With PBE, we obtain for Li2MgIr (space group Fm-3m, no. 225) a computed E_gap of 0.00 eV.

Calculations on ordered LiGa0.5Al0.5Te2 (space group I-4, no. 82) with r²SCAN yield a computed E_gap of 2.06 eV.

With r²SCAN, we obtain for Gd2OsO7 (space group P21) a computed E_gap of 1.32 eV.

With GW (G0W0 from r²SCAN), we obtain for CdS2O7 (space group P2_1/c, no. 14) (start: r²SCAN) a computed E_gap of 7.92 eV.